{"formula": "Si–N bond-breaking reaction between H2F3⁻ and a cluster mimicking silicon nitride (SiF3-NHSiH3) under aqueous conditions", "case": "3 further explicit waters, etchant at 1 mol/L, associative path", "xc": "ωB97M-V/SMD//B3LYP-D4", "remark": "this method missed its lab check", "Gibbs energy of the reactant complex relative to the separated reactants (25 °C) [kJ/mol]": 20.5, "Gibbs energy of the first transition state relative to the separated reactants (Si-F forms and H transfer, 25 °C) [kJ/mol]": 27.8, "Gibbs energy of the first intermediate relative to the separated reactants (adduct, 25 °C) [kJ/mol]": -21.1, "Gibbs energy of the second transition state relative to the separated reactants (H transfer, 25 °C) [kJ/mol]": -1.8, "Gibbs energy of the second intermediate relative to the separated reactants (adduct, 25 °C) [kJ/mol]": -24.8, "Gibbs energy of the third transition state relative to the separated reactants (Si-O forms, 25 °C) [kJ/mol]": -14.1}
{"formula": "the reaction SiCH3* + H* → CH4* + Si* on Si-terminated Mo3Si(110)", "xc": "rev-vdW-DF2", "remark": "this method missed its lab check", "activation barrier from the separately adsorbed reactants [eV]": 1.78}
{"formula": "Ti(CH3C(CH2)CH3)(CH3)Cl2 adsorbed on Al-terminated Al3Ti(110)", "xc": "rev-vdW-DF2", "longest Ti-Cl bond length within the adsorbate [Å]": 2.48}
{"formula": "SiO2-covered GaN(1-100)", "case": "model's 64 Ga atoms bonded to four N in the GaN in a stack", "xc": "PBEsol on HSE06 geometries", "remark": "atoms' shifts narrowly missed their lab check; one small model of the interface", "mean initial-state Ga 2p binding-energy shift (relative to the mean line inside the GaN) [eV]": 0.05, "lowest initial-state Ga 2p binding-energy shift (relative to the mean line inside the GaN) [eV]": -0.13, "highest initial-state Ga 2p binding-energy shift (relative to the mean line inside the GaN) [eV]": 0.55}
{"formula": "the 180° domain wall on (100) in polar orthorhombic (Pca21) HfO2", "case": "with the tetragonal pattern reversed and the polar layers in register", "xc": "LDA on r²SCAN+rVV10 geometries", "remark": "not checked against measurements", "wall energy [mJ/m²]": 279.1, "barrier for the whole wall to move one step (with oxygen staying in its cation tetrahedron) [mJ/m²]": 953.9}
{"formula": "gas-phase reaction CH2C(OH)CHCO → CH2C(CH)OH + CO", "xc": "ωB97M(2)//PBE0-D3(BJ)", "remark": "not checked against measurements; a species has a lower, rearranged form", "reaction enthalpy at 298 K [kJ/mol]": 289.0}
{"formula": "a regular O atom near the interface of amorphous Al2O3 on amorphous InGa3Zn2O8", "case": "0.7 Å into the amorphous Al2O3 from interface 1, total charge +1, reaction: O-H → H on another O, sought towards the channel's middle", "xc": "HSE06 + transition-state theory with a kT/h prefactor", "remark": "one path at one site in one model; not checked against measurements", "log10 of the zero-point-corrected reverse rate per second (at 125 °C)": -5.7, "log10 of the zero-point-corrected reverse rate per second (at 400 °C)": 2.1}
{"formula": "wurtzite Al0.75Sc0.25N containing 16.7 at.% gallium relative to total cations", "case": "(0001) film at +1% biaxial strain, one quasi-random Al28Sc12Ga8N48 cell", "xc": "LDA", "remark": "the same calculation in r2SCAN+rVV10 missed its lab check", "optical permittivity perpendicular to c": 5.36, "optical permittivity along c": 5.61}
{"formula": "amorphous multicomponent oxide with In, Ga and Zn cations in a mole ratio of 1:4:1", "case": "O atom (bonded to 2 Ga and 2 Zn; 3.78 Å from the defect) at interstitial H (charge -1; as a hydroxyl; nearest metals Ga at 2.6 Å, In at 2.7 Å, In at 2.8 Å, In at 2.9 Å and Zn at 2.9 Å)", "xc": "r2SCAN", "remark": "such values missed their lab check; a learned potential made the glass; metals trap two of the electrons, and in HSE06 such forms are almost never as stable as charge +1; includes a lasting rearrangement of the glass", "quadrupole coupling C_Q of ¹⁷O [MHz]": -2.39, "field-gradient asymmetry η": 0.12}
{"formula": "clean copper (111) surface", "case": "reaction [C2F3O2]* + Ru(tmm)(CO)3 → [C2F3O2]Ru(tmm)(CO)2* + CO (Ru(tmm)(CO)3 = tricarbonyl(trimethylenemethane)ruthenium) at a full inhibitor layer of CF3COOH (bound by CF3COOH → C2O2F3* + ½ H2; 6.1 per nm²), 1.48 nm² cell", "xc": "r²SCAN+rVV10", "remark": "a spectator ligand has slipped on or left its metal", "Bader charge of the reacting O atom at the transition state [e]": -1.20, "Bader charge of the reacting Ru atom at the transition state [e]": 1.00, "Bader charge of the reacting C atom at the transition state [e]": 1.21}
{"formula": "clean (100) face of TiN versus amorphous Si3N4 carrying 4.3 NH2 and 4.3 NH groups per square nanometer", "case": "initial uptake of RuO4 after the inhibitor acetylacetone (enol) (100 Pa; a layer with a one-molecule gap in each cell wherever it stays), precursor at 10 Pa", "xc": "transition-state theory on r²SCAN+rVV10 (no better than guessing on published processes)", "remark": "this method missed its lab check on sticking probabilities; first steps on ideal surfaces, not a film's selectivity; one patch of a glass that a learned potential made; the limits are for a further step that takes 1 s or no time; the slab has a lower form; this approach missed its lab check on selectivity; uptake on TiN(100) is rough", "lower limit of log10 of the uptake rate on TiN(100) over that on Si3N4 (150 °C)": 7.5, "lower limit of log10 of the uptake rate on TiN(100) over that on Si3N4 (250 °C)": 6.9, "lower limit of log10 of the uptake rate on TiN(100) over that on Si3N4 (350 °C)": 6.4, "upper limit of log10 of the uptake rate on TiN(100) over that on Si3N4 (150 °C)": 10.4, "upper limit of log10 of the uptake rate on TiN(100) over that on Si3N4 (250 °C)": 9.2, "upper limit of log10 of the uptake rate on TiN(100) over that on Si3N4 (350 °C)": 8.4}
{"formula": "alpha-quartz SiO2", "sg": "P3221", "case": "F on O's site next to interstitial F, in its lowest form at each charge", "xc": "HSE06", "remark": "not checked against measurements", "lowest principal value of the elastic dipole (positive if it expands the crystal) (charge 0) [eV]": 1.7, "middle principal value of the elastic dipole (positive if it expands the crystal) (charge 0) [eV]": 6.8, "highest principal value of the elastic dipole (positive if it expands the crystal) (charge 0) [eV]": 11.3}
{"formula": "initially bare amorphous Al2O3, after adsorbing 2.7 HF per nm²", "case": "1.11 nm² cell", "xc": "r²SCAN+rVV10", "remark": "a rebuilt layer, which a real surface needn't reach; from a provisional projection; one patch of a glass that a learned potential made", "mean ICOHP of the intact back bonds to Al before the modification (surface O bonded to 1 H of the added atoms) [eV]": -7.50, "mean ICOHP of the intact back bonds to Al after the modification (surface O bonded to 1 H of the added atoms) [eV]": -5.19}
{"formula": "gaseous Al(NMe2)3", "case": "name: tris(dimethylamido)aluminium", "xc": "B2GP-PLYP-D3(BJ)//ωB97X-D3(BJ)", "remark": "not checked against measurements; the ion is at best metastable", "adiabatic electron affinity [eV]": -0.29, "anion vertical detachment energy [eV]": 0.55}
{"formula": "Ge-site-doped SiGe (F-43m) with 3.7×10²⁰ Bi atoms per cm³ (1.56% of that sublattice)", "case": "ordered alloy, periodic array of neutral dopants, at the undoped r2SCAN lattice, no spin-orbit coupling", "xc": "LAK on r²SCAN geometries", "remark": "the same calculation in HSE06 missed its lab check", "optical effective mass (undoped host with as many electrons in rigid bands) [m_e]": 0.338, "unscreened plasma energy (undoped host with as many electrons in rigid bands) [eV]": 1.22}
{"formula": "bare Cu(111) versus methylated amorphous SiO2 (a model of SiOCH), with 2.8 Si-CH3 and 1.4 OH per nm²", "case": "initial uptake of RuO4 after the inhibitor methanesulfonic acid (100 Pa; a full layer wherever it stays), precursor at 10 Pa", "xc": "transition-state theory on optB88-vdW//r²SCAN+rVV10 (no better than guessing on published processes)", "remark": "r2SCAN+rVV10 missed its lab check on sticking probabilities; first steps on ideal surfaces, not a film's selectivity; one patch of a glass that a learned potential made; the limits are for a further step that takes 1 s or no time; the slab may have a lower form; this approach missed its lab check on selectivity; uptake on Cu(111) is rough; uptake on SiOCH may be too low", "lower limit of log10 of the uptake rate on Cu(111) over that on SiOCH (250 °C)": -1.3, "upper limit of log10 of the uptake rate on Cu(111) over that on SiOCH (250 °C)": 0.4}
{"formula": "complex of MoH(O)2Cl with AlH2Cl formed when MoO2Cl2 and AlH3 exchange ligands in the gas phase", "case": "singlet", "xc": "ωB97X-D3(BJ)", "Al-Cl distance (bond that the reaction forms) [Å]": 2.34, "Al-Cl Mayer bond order (bond that the reaction forms)": 0.52}
{"formula": "reaction [In(NH3)2(H2O)4]³⁺ ⇌ [In(NH3)2(OH)(H2O)3]²⁺ + H⁺ in aqueous solution", "xc": "ωB97M-V/SMD//B3LYP-D4 with 12 explicit outer waters plus a DLPNO-CCSD(T) correction found without them", "remark": "the same calculation in ωB97M-V/SMD missed its lab check; the method's mean absolute error on like measurements is 1.9 log units", "pKa at 25 °C": 0.9}
{"formula": "Nb at the Mo(110)/N-terminated wurtzite AlN(000-1) coincidence interface", "case": "one solute atom per 0.84 nm², matched at 6:5 surface cells, rotated by 19.5°, AlN strained by 1.4% and -0.6%", "xc": "RPBE", "remark": "the same calculation in r2SCAN missed its lab check; an idealized interface, with no sites tried inside the AlN; includes a transfer of charge that parted faces wouldn't have", "Rice-Wang change in the work of separation per solute atom (negative if embrittling) (solute on the AlN fracture surface) [eV]": -3.37}
{"formula": "gas-phase dissociative electron attachment e⁻ + SnCl3(acac) → SnCl2(acac) + Cl⁻", "case": "acac: acetylacetonato", "xc": "B2GP-PLYP-D3(BJ)//ωB97X-D3(BJ)", "remark": "not checked against measurements", "thermochemical threshold energy at 0 K [eV]": -0.06}
{"formula": "the reaction Mo(CH3C(CH2)(CH3)N)* → Mo* + CH3C(CH2)(CH3)N* on Si-terminated hexagonal MoSi2(10-11)", "xc": "r²SCAN+rVV10//rev-vdW-DF2", "remark": "this method puts whole depositions too far uphill", "reaction energy (each species adsorbed separately) [eV]": 1.03}
{"formula": "Ru", "sg": "P63/mmc", "case": "randomly placed P atoms on Ru sites, 6.2 per 100 lattice sites", "xc": "PBEsol", "density of states at the Fermi level [states/(eV atom)]": 0.80}
{"formula": "a-In-Ga-O (cation ratio In:Ga = 1:1)", "case": "O atom (bonded to 2 In and 2 Ga; 2.82 Å from the defect) at an O vacancy holding one H (charge -1; as H on metal; the missing O was bonded to 3 In; nearest metals In at 1.7 Å, In at 1.9 Å, In at 2.4 Å, Ga at 3.4 Å and In at 3.4 Å)", "xc": "LAK on r²SCAN geometries", "remark": "such values missed their lab check; a learned potential made the glass; metals trap two of the electrons, and in HSE06 such forms are almost never as stable as charge +1", "quadrupole coupling C_Q of ¹⁷O [MHz]": 2.98}
{"formula": "wurtzite ZnO", "sg": "P63mc", "case": "Cu on Zn's site next to Li on Zn's site, in its lowest form at each charge", "xc": "r2SCAN", "remark": "not checked against measurements", "transition level above valence band (0/-1) [eV]": 0.46, "pressure coefficient of the transition level's height above the valence band (0/-1) [meV/GPa]": -1, "pressure coefficient of the transition level's depth below the conduction band (0/-1) [meV/GPa]": 12}
{"formula": "ring opening of adsorbed cyclo[C(C)CHCHCHCH] to CHCHCHCHCC* on Mo(110)", "xc": "RPBE//rev-vdW-DF2", "activation barrier from the adsorbed reactant [eV]": 0.42}
{"formula": "amorphous multicomponent oxide with In, Ga and Zn cations in a mole ratio of 1:2:1", "case": "O atom (bonded to 1 In, 2 Ga and 1 Zn; to 2 Ga and 1 Zn without the defect; 2.57 Å from the defect) at an O vacancy holding two H (charge 0; as two H on metals; the missing O was bonded to 1 Ga and 3 Zn; nearest metals Zn at 1.7 Å, Zn at 1.9 Å, Zn at 1.9 Å, Ga at 2.4 Å and In at 3.5 Å)", "xc": "r2SCAN", "remark": "not checked against measurements; a learned potential made the glass; includes a lasting rearrangement of the glass; with the core hole its sign may differ", "initial-state O 1s binding-energy shift (relative to its element's mean in the defect-free film) [eV]": -0.03, "initial-state O 1s binding-energy shift (relative to the same atom without the defect) [eV]": -0.03}
{"formula": "gas-phase dissociative ionization e⁻ + ZrF4(OMe2) → ZrF3(OMe2) + F⁺ + 2 e⁻", "xc": "ωB97M-V//ωB97X-D3(BJ)", "remark": "not checked against measurements", "thermochemical threshold energy at 0 K [eV]": 24.21}
{"formula": "gaseous GeH2(SiH3)", "case": "name: dihydrido(silyl)germanium", "xc": "ωB97M-V//ωB97X-D3(BJ)", "Ge 4p share of the extra electron's orbital in the relaxed anion [%]": 64, "Ge 4s share of the extra electron's orbital in the relaxed anion [%]": 18, "H 1s share of the extra electron's orbital in the relaxed anion [%]": 9, "Si 3p share of the extra electron's orbital in the relaxed anion [%]": 7, "root-mean-square radius of the extra electron's orbital in the relaxed anion [Å]": 1.9}
{"formula": "(2×1) Si(001) with H termination everywhere else", "case": "band of the Ge-Si stretch of SiH3 bonded to Ge (2 modes per cell) at the reacting site after the step Si2H6(g) → SiH3* + SiH3* (at neighbouring atoms of two dimers in one row (bare Ge and bare Ge)), 2.4 nm² cell", "xc": "r²SCAN+rVV10", "remark": "the product may have lower forms", "mean length of the stretching bonds [Å]": 2.377, "Cartesian force constant between the bond's two atoms (along the bond) [eV/Å²]": 8.5}
{"formula": "polar HfO2 (Pca2_1, No. 29) with 12.5% overall cation-site Al occupancy built up by successively filling adjacent cation layers parallel to the bc plane and 3.12% of the O positions left empty to compensate", "case": "stress-free, Hf28Al4O62 cell", "xc": "r2SCAN", "remark": "the polar phase is strongly distorted", "mean static permittivity (at fixed strain)": 23.5, "static permittivity along the long axis a (at fixed strain)": 17.9, "static permittivity along b (at fixed strain)": 25.4, "static permittivity along the polar axis c (at fixed strain)": 27.3}
{"formula": "interstitial hydrogen in amorphous indium zinc oxide (In:Zn = 1:1)", "case": "charge -1, with H bonded to In at 1.95 Å, In at 1.96 Å, and 2.40 Å from the nearest O", "xc": "r2SCAN", "remark": "a learned potential made the glass; this method's wavenumbers just missed their lab check", "highest harmonic wavenumber of H [cm-1]": 1177, "Bader charge of H [e]": -0.44}
{"formula": "wurtzite GaN alloyed with Li and Ti at 4.17% and 8.33% of the cation sites, respectively", "case": "stress-free, one quasi-random Ga42Ti4Li2N48 cell, single domain", "xc": "LDA", "remark": "the same calculation in r2SCAN+rVV10 missed its lab check", "piezoelectric constant d33 [pm/V]": 3.5, "piezoelectric constant d31 [pm/V]": -1.7, "piezoelectric constant d15 [pm/V]": -3.3, "piezoelectric constant d33,f of a clamped film (along c) [pm/V]": 2.44}